{"formula": "LaTiO2N", "sg": "Imma", "xc": "r2SCAN", "O 2p electron count per atom (filled states)": 4.9, "occupied O 2p band centre relative to the VBM [eV]": -3.96, "N 2p electron count per atom (filled states)": 4.1, "occupied N 2p band centre relative to the VBM [eV]": -1.53}
{"formula": "Rb₂Hf(PO₄)₂", "sg": "P-3", "xc": "r2SCAN", "O 2p electron count per atom (filled states)": 5.1, "occupied O 2p band centre relative to the VBM [eV]": -2.40}
{"formula": "LaZr5", "sg": "P-6m2", "xc": "r2SCAN", "La 5d electron count per atom (filled states)": 2.6, "occupied La 5d band centre relative to E_F [eV]": -1.18, "La 4f electron count per atom (filled states)": 0.2, "occupied La 4f band centre relative to E_F [eV]": -0.65, "Zr 4d electron count per atom (filled states)": 3.0, "occupied Zr 4d band centre relative to E_F [eV]": -1.40}
{"formula": "ZrNiIrSn", "sg": "F-43m", "xc": "r2SCAN", "Zr 4d electron count per atom (filled states)": 3.1, "occupied Zr 4d band centre relative to E_F [eV]": -3.24, "Ni 3d electron count per atom (filled states)": 9.0, "occupied Ni 3d band centre relative to E_F [eV]": -1.76, "Ir 5d electron count per atom (filled states)": 8.1, "occupied Ir 5d band centre relative to E_F [eV]": -3.26}
{"formula": "Ac₂TcO₅", "sg": "I4/m", "xc": "r2SCAN", "O 2p electron count per atom (filled states)": 4.7, "occupied O 2p band centre relative to the VBM [eV]": -2.72}
{"formula": "Tc4Si7", "sg": "P-4c2", "xc": "r2SCAN", "Tc 4d electron count per atom (filled states)": 6.5, "occupied Tc 4d band centre relative to the VBM [eV]": -2.86, "Si 3p electron count per atom (filled states)": 2.6, "occupied Si 3p band centre relative to the VBM [eV]": -4.58}
{"formula": "LuPtIn", "sg": "P-62m", "xc": "r2SCAN", "Lu 5d electron count per atom (filled states)": 2.1, "occupied Lu 5d band centre relative to E_F [eV]": -2.84, "Lu 4f electron count per atom (filled states)": 14, "occupied Lu 4f band centre relative to E_F [eV]": -5.07, "Pt 5d electron count per atom (filled states)": 9.0, "occupied Pt 5d band centre relative to E_F [eV]": -3.50}
{"formula": "YRh₂Zn₁₀", "sg": "Fmmm", "xc": "r2SCAN", "Y 4d electron count per atom (filled states)": 2.7, "occupied Y 4d band centre relative to E_F [eV]": -2.38, "Rh 4d electron count per atom (filled states)": 8.7, "occupied Rh 4d band centre relative to E_F [eV]": -2.45, "Zn 3d electron count per atom (filled states)": 10, "occupied Zn 3d band centre relative to E_F [eV]": -7.56}
{"formula": "BiCu3Ni4O12", "sg": "Im-3", "xc": "r2SCAN+U", "Ni 3d electron count per atom (filled states)": 8.0, "occupied Ni 3d band centre relative to E_F [eV]": -3.71, "O 2p electron count per atom (filled states)": 5.0, "occupied O 2p band centre relative to E_F [eV]": -3.42}
{"formula": "BiSe₂Br₄", "sg": "P-1", "xc": "r2SCAN+rVV10", "Bi 6s electron count per atom (filled states)": 2.0, "occupied Bi 6s band centre relative to the VBM [eV]": -9.51, "Bi 6p electron count per atom (filled states)": 2.0, "Se 4p electron count per atom (filled states)": 3.8, "Br 4p electron count per atom (filled states)": 5.4, "occupied Br 4p band centre relative to the VBM [eV]": -1.64}
{"formula": "BiPd₆O₈", "sg": "Fm-3m", "xc": "r2SCAN", "O 2p electron count per atom (filled states)": 4.9, "occupied O 2p band centre relative to E_F [eV]": -5.20}
{"formula": "wurtzite-stannite Cu₂CdGeS₄", "xc": "r2SCAN", "Ge 4p electron count per atom (filled states)": 2.2, "S 3p electron count per atom (filled states)": 4.8, "occupied S 3p band centre relative to the VBM [eV]": -4.11}
{"formula": "LuCrO₂", "sg": "P2/c", "xc": "r2SCAN+U", "O 2p electron count per atom (filled states)": 5.0, "occupied O 2p band centre relative to the VBM [eV]": -4.52}
{"formula": "C₂₁H₂₈N₂O₆", "sg": "P1", "xc": "r2SCAN+rVV10", "C 2p electron count per atom (filled states)": 2.7, "occupied C 2p band centre relative to the VBM [eV]": -4.93, "H 1s electron count per atom (filled states)": 0.7, "occupied H 1s band centre relative to the VBM [eV]": -5.12, "O 2p electron count per atom (filled states)": 4.6, "occupied O 2p band centre relative to the VBM [eV]": -3.59}
{"formula": "Pd7Sn", "sg": "Fm-3m", "xc": "r2SCAN", "Pd 4d electron count per atom (filled states)": 9.3, "occupied Pd 4d band centre relative to E_F [eV]": -2.53, "Sn 5s electron count per atom (filled states)": 1.3, "occupied Sn 5s band centre relative to E_F [eV]": -8.00, "Sn 5p electron count per atom (filled states)": 2.4, "occupied Sn 5p band centre relative to E_F [eV]": -4.24}
{"formula": "PrIn2Cl5", "sg": "Pnma", "xc": "r2SCAN+rVV10", "Pr 5d electron count per atom (filled states)": 1.6, "In 5s electron count per atom (filled states)": 1.9, "occupied In 5s band centre relative to the VBM [eV]": -2.35, "In 5p electron count per atom (filled states)": 0.8, "Cl 3p electron count per atom (filled states)": 5.4, "occupied Cl 3p band centre relative to the VBM [eV]": -3.37}